tetragonal Eu2TeF2 (I4/mmm) by DFT-r2SCAN → other spins edge below the valence band top 1.79 eV, other spins edge above the conduction band bottom 0.72 eV
KAmBr3 (Cmcm) by r2SCAN+rVV10 shifted to the HSE06 gap → refractive index at 589 nm (along a) 2.36, refractive index at 589 nm (along b) 1.93, refractive index at 589 nm (along c) 1.97
monoclinic Pb(N3)Cl (P2_1/m) by DFT-r2SCAN → electrons per atom (filled shells, Pb 6s) 2.0, band centre from the valence band top (filled shells, Pb 6s) -6.22 eV, electrons per atom (filled shells, Pb 6p) 1.0, band centre from the valence band top (filled shells, Pb 6p) -3.66 eV, electrons per atom (filled shells, N 2p) 3.2, band centre from the valence band top (filled shells, N 2p) -4.53 eV
monoclinic Ca2TaWO6 (P2_1/m) by r2SCAN+U → hole mass (along b) 1.6 m_e, hole mass (along a) 3.9 m_e, hole mass (along c) 17 m_e
monoclinic Li3Cr2HfS6 (C2/m) by DFT-r2SCAN → states at Fermi level with spin-orbit coupling 0.42 per eV per atom, cohesive energy with spin-orbit coupling 4.36 eV/atom
orthorhombic La2FeNiGe4 (Amm2) by DFT-r2SCAN → states at the Fermi level per eV per atom of its element (La 5d) 0.37, states at the Fermi level per eV per atom of its element (La 4f) 0.069, states at the Fermi level per eV per atom of its element (Fe 3d) 0.66, states at the Fermi level per eV per atom of its element (Ni 3d) 0.50, states at the Fermi level per eV per atom of its element (Ge 4s) 0.042, states at the Fermi level per eV per atom of its element (Ge 4p) 0.18
monoclinic FeTc2O8 (C2/m) by DFT-r2SCAN → Curie temperature 232 K, mean field temperature 429 K, Curie Weiss temperature 429 K, magnon bandwidth 84 meV
KNaSn2F6 (R3) by DFT-r2SCAN → mean electron mass 0.76 electron masses